Q: What does r²SCAN+rVV10 give for monoclinic As2Ba4BrCl (P2/m, No. 10)?
A: The Br 4p electron count per atom (filled states) is 5.8, the centroid of the occupied Br 4p PDOS (E_VBM = 0) is -4.32 eV, the Cl 3p electron count per atom (filled states) is 5.8 and the centroid of the occupied Cl 3p PDOS (E_VBM = 0) is -4.56 eV.

Q: What does r²SCAN+rVV10 give for triclinic F6O2PSb (P-1, No. 2)?
A: The Sb 5s electron count per atom (filled states) is 0.6, the centroid of the occupied Sb 5s PDOS (E_VBM = 0) is -7.50 eV, the Sb 5p electron count per atom (filled states) is 0.9, the centroid of the occupied Sb 5p PDOS (E_VBM = 0) is -4.17 eV, the P 3p electron count per atom (filled states) is 1.0 and the centroid of the occupied P 3p PDOS (E_VBM = 0) is -5.21 eV.

Q: What does r2SCAN give for tetragonal intermetallic Sm2CoGa8 (P4/mmm, No. 123)?
A: The Ga 4p electron count per atom (filled states) is 1.9 and the occupied Ga 4p band center relative to the Fermi level is -3.33 eV.

Q: What does r2SCAN give for hexagonal intermetallic TiCuGa (P-6m2, No. 187)?
A: The Ti 3d electron count per atom (filled states) is 2.9, the occupied Ti 3d band center relative to the Fermi level is -1.70 eV, the Cu 3d electron count per atom (filled states) is 9.7, the occupied Cu 3d band center relative to the Fermi level is -3.53 eV, the Ga 4s electron count per atom (filled states) is 1.2 and the occupied Ga 4s band center relative to the Fermi level is -7.01 eV.

Q: What does r2SCAN give for FeRu3Si2 (P4/mmm)?
A: The Fe 3d electron count per atom (filled states) is 6.4, the occupied Fe 3d band center relative to the Fermi level is -3.79 eV, the Ru 4d electron count per atom (filled states) is 7.6, the occupied Ru 4d band center relative to the Fermi level is -3.04 eV, the Si 3p electron count per atom (filled states) is 2.6 and the occupied Si 3p band center relative to the Fermi level is -5.07 eV.

Task: estimate the r²SCAN+U result for triclinic BaFe2O8P2 (P1, No. 1).
Answer: Ba 5p electron count per atom (filled states) 6.0, centroid of the occupied Ba 5p PDOS (E_VBM = 0) -11.79 eV, Fe 3d electron count per atom (filled states) 6.2, centroid of the occupied Fe 3d PDOS (E_VBM = 0) -3.44 eV, P 3p electron count per atom (filled states) 1.1 and centroid of the occupied P 3p PDOS (E_VBM = 0) -6.57 eV

Q: What does r²SCAN+rVV10 give for PuB2O6 (C2)?
A: The O 2p electron count per atom (filled states) is 4.6 and the centroid of the occupied O 2p PDOS (E_VBM = 0) is -3.08 eV.

Task: estimate the r2SCAN result for orthorhombic intermetallic FeRh4Ir (Pmmm, No. 47).
Answer: Fe 3d electron count per atom (filled states) 6.5, occupied Fe 3d band center relative to the Fermi level -3.39 eV, Rh 4d electron count per atom (filled states) 8.2, occupied Rh 4d band center relative to the Fermi level -3.03 eV, Ir 5d electron count per atom (filled states) 7.8 and occupied Ir 5d band center relative to the Fermi level -3.64 eV

Q: What does r2SCAN give for triclinic ytterbium hafnium oxide (Yb4Hf3O12) (P-1, No. 2)?
A: The O 2p electron count per atom (filled states) is 4.9 and the centroid of the occupied O 2p PDOS (E_VBM = 0) is -2.65 eV.

Q: What does r²SCAN+rVV10 give for triclinic Li3S18Sb11 (P1, No. 1)?
A: The Sb 5s electron count per atom (filled states) is 1.8, the centroid of the occupied Sb 5s PDOS (E_VBM = 0) is -8.27 eV, the Sb 5p electron count per atom (filled states) is 2.4, the S 3p electron count per atom (filled states) is 4.7 and the centroid of the occupied S 3p PDOS (E_VBM = 0) is -2.72 eV.

Task: estimate the r2SCAN result for FePd2Au2 (I4/mmm).
Answer: Fe 3d electron count per atom (filled states) 6.4, occupied Fe 3d band center relative to the Fermi level -3.79 eV, Pd 4d electron count per atom (filled states) 9.4, occupied Pd 4d band center relative to the Fermi level -3.03 eV, Au 5d electron count per atom (filled states) 9.8 and occupied Au 5d band center relative to the Fermi level -4.12 eV

Task: estimate the r2SCAN result for trigonal O6SbSrTa (P-31c, No. 163).
Answer: O 2p electron count per atom (filled states) 5.0 and centroid of the occupied O 2p PDOS (E_VBM = 0) -1.72 eV

Task: estimate the r2SCAN result for tetragonal B2Fe5SiW2 (P4/mbm, No. 127).
Answer: B 2p electron count per atom (filled states) 2.7 and occupied B 2p band center relative to the Fermi level -4.92 eV

Task: estimate the r²SCAN+rVV10 result for trigonal potassium sodium rhodium chloride (K2NaRhCl6) (P-3m1, No. 164).
Answer: K 3p electron count per atom (filled states) 6.0, centroid of the occupied K 3p PDOS (E_VBM = 0) -12.44 eV, Rh 4d electron count per atom (filled states) 7.6, centroid of the occupied Rh 4d PDOS (E_VBM = 0) -1.95 eV, Cl 3p electron count per atom (filled states) 5.5 and centroid of the occupied Cl 3p PDOS (E_VBM = 0) -2.41 eV

Task: estimate the r2SCAN result for tetragonal cobalt gallium germanide (CoGaGe) (P4/nmm, No. 129).
Answer: Ge 4s electron count per atom (filled states) 1.3, occupied Ge 4s band center relative to the Fermi level -9.21 eV, Ge 4p electron count per atom (filled states) 2.8 and occupied Ge 4p band center relative to the Fermi level -4.14 eV

Task: estimate the r2SCAN result for monoclinic CsO12P4Pr (P2_1, No. 4).
Answer: Cs 5p electron count per atom (filled states) 6.0, centroid of the occupied Cs 5p PDOS (E_VBM = 0) -5.59 eV, Pr 5d electron count per atom (filled states) 1.1, centroid of the occupied Pr 5d PDOS (E_VBM = 0) -3.45 eV, P 3p electron count per atom (filled states) 1.1 and centroid of the occupied P 3p PDOS (E_VBM = 0) -5.45 eV

Task: estimate the r2SCAN result for orthorhombic ordered LaGa0.5Al1.5 (Pmm2, No. 25).
Answer: La 5d electron count per atom (filled states) 2.1, occupied La 5d band center relative to the Fermi level -1.50 eV, La 4f electron count per atom (filled states) 0.1, occupied La 4f band center relative to the Fermi level -1.33 eV, Ga 4s electron count per atom (filled states) 1.0 and occupied Ga 4s band center relative to the Fermi level -6.59 eV

Task: estimate the r2SCAN result for Gd5O4(SeO3)2Cl3 (C2/m).
Answer: Gd 5d electron count per atom (filled states) 1.2, centroid of the occupied Gd 5d PDOS (E_VBM = 0) -2.53 eV, Gd 4f electron count per atom (filled states) 7.1, centroid of the occupied Gd 4f PDOS (E_VBM = 0) -2.58 eV, Se 4p electron count per atom (filled states) 2.1 and centroid of the occupied Se 4p PDOS (E_VBM = 0) -5.37 eV

Task: estimate the r2SCAN result for Ru2AuZn9 (P4/mmm).
Answer: Ru 4d electron count per atom (filled states) 8.1, occupied Ru 4d band center relative to the Fermi level -2.07 eV, Au 5d electron count per atom (filled states) 9.8, occupied Au 5d band center relative to the Fermi level -5.36 eV, Zn 3d electron count per atom (filled states) 10 and occupied Zn 3d band center relative to the Fermi level -7.71 eV

Task: estimate the r2SCAN result for Ca2Y3NpN6 (C2/m).
Answer: Y 4d electron count per atom (filled states) 1.4, centroid of the occupied Y 4d PDOS (E_VBM = 0) -2.53 eV, Np 6d electron count per atom (filled states) 1.9, centroid of the occupied Np 6d PDOS (E_VBM = 0) -3.07 eV, Np 5f electron count per atom (filled states) 3.7 and centroid of the occupied Np 5f PDOS (E_VBM = 0) -1.25 eV

Q: What does r2SCAN give for Ba2Pd6SnAs (R-3m)?
A: The Ba 5p electron count per atom (filled states) is 6.0, the occupied Ba 5p band center relative to the Fermi level is -13.95 eV, the Pd 4d electron count per atom (filled states) is 9.4, the occupied Pd 4d band center relative to the Fermi level is -2.89 eV, the Sn 5s electron count per atom (filled states) is 1.4 and the occupied Sn 5s band center relative to the Fermi level is -8.36 eV.

Task: estimate the r²SCAN+rVV10 result for C2H6N2O (P21/c).
Answer: N 2p electron count per atom (filled states) 3.9 and centroid of the occupied N 2p PDOS (E_VBM = 0) -4.68 eV

Q: What does r2SCAN give for TiNbMnRh (P4mm)?
A: The Ti 3d electron count per atom (filled states) is 2.9, the occupied Ti 3d band center relative to the Fermi level is -2.26 eV, the Nb 4d electron count per atom (filled states) is 4.3, the occupied Nb 4d band center relative to the Fermi level is -2.23 eV, the Mn 3d electron count per atom (filled states) is 5.7 and the occupied Mn 3d band center relative to the Fermi level is -2.54 eV.

Task: estimate the r2SCAN result for YPt7Sn2P2 (I4/mmm).
Answer: Sn 5p electron count per atom (filled states) 2.4, occupied Sn 5p band center relative to the Fermi level -3.15 eV, P 3p electron count per atom (filled states) 3.4 and occupied P 3p band center relative to the Fermi level -5.15 eV

Task: estimate the r²SCAN+rVV10 result for monoclinic C14H14Br2NbO4 (C2/c, No. 15).
Answer: Nb 4d electron count per atom (filled states) 3.3, centroid of the occupied Nb 4d PDOS (E_VBM = 0) -2.74 eV, H 1s electron count per atom (filled states) 0.7, centroid of the occupied H 1s PDOS (E_VBM = 0) -6.87 eV, C 2p electron count per atom (filled states) 2.7 and centroid of the occupied C 2p PDOS (E_VBM = 0) -6.14 eV

Task: estimate the r2SCAN result for tetragonal intermetallic RhPd2Pt (P4/mmm, No. 123).
Answer: Rh 4d electron count per atom (filled states) 8.2, occupied Rh 4d band center relative to the Fermi level -2.42 eV, Pd 4d electron count per atom (filled states) 9.2, occupied Pd 4d band center relative to the Fermi level -3.00 eV, Pt 5d electron count per atom (filled states) 8.9 and occupied Pt 5d band center relative to the Fermi level -3.27 eV

Task: estimate the r2SCAN result for orthorhombic intermetallic TaNb6W (Amm2, No. 38).
Answer: Ta 5d electron count per atom (filled states) 3.9, occupied Ta 5d band center relative to the Fermi level -1.71 eV, Nb 4d electron count per atom (filled states) 4.3, occupied Nb 4d band center relative to the Fermi level -1.73 eV, W 5d electron count per atom (filled states) 4.9 and occupied W 5d band center relative to the Fermi level -1.87 eV

Task: estimate the r2SCAN result for trigonal hafnium titanium tin carbide (HfTi3Sn2C2) (P3m1, No. 156).
Answer: Hf 5d electron count per atom (filled states) 3.1, Ti 3d electron count per atom (filled states) 2.8, occupied Ti 3d band center relative to the Fermi level -2.58 eV, Sn 5s electron count per atom (filled states) 1.4, occupied Sn 5s band center relative to the Fermi level -7.82 eV and Sn 5p electron count per atom (filled states) 2.8

Q: What does r²SCAN+U give for monoclinic sodium lithium manganese oxide (NaLiMnO3) (C2/m, No. 12)?
A: The Mn 3d electron count per atom (filled states) is 4.8, the centroid of the occupied Mn 3d PDOS (E_VBM = 0) is -3.40 eV, the O 2p electron count per atom (filled states) is 5.1 and the centroid of the occupied O 2p PDOS (E_VBM = 0) is -2.13 eV.

Q: What does r2SCAN give for GeTa2O6 (Cc)?
A: The Ge 4s electron count per atom (filled states) is 1.6, the centroid of the occupied Ge 4s PDOS (E_VBM = 0) is -4.15 eV, the Ge 4p electron count per atom (filled states) is 1.1, the centroid of the occupied Ge 4p PDOS (E_VBM = 0) is -3.17 eV, the Ta 5d electron count per atom (filled states) is 2.3 and the centroid of the occupied Ta 5d PDOS (E_VBM = 0) is -4.85 eV.

Task: estimate the r²SCAN+U result for CuRhO3 (Cmmm).
Answer: Cu 3d electron count per atom (filled states) 9.2, occupied Cu 3d band center relative to the Fermi level -4.17 eV, Rh 4d electron count per atom (filled states) 7.0, occupied Rh 4d band center relative to the Fermi level -3.05 eV, O 2p electron count per atom (filled states) 4.9 and occupied O 2p band center relative to the Fermi level -4.27 eV

Task: estimate the r2SCAN result for trigonal intermetallic CrMnFe (P3m1, No. 156).
Answer: Cr 3d electron count per atom (filled states) 5.2, occupied Cr 3d band center relative to the Fermi level -2.49 eV, Mn 3d electron count per atom (filled states) 5.7, occupied Mn 3d band center relative to the Fermi level -2.61 eV, Fe 3d electron count per atom (filled states) 6.7 and occupied Fe 3d band center relative to the Fermi level -2.92 eV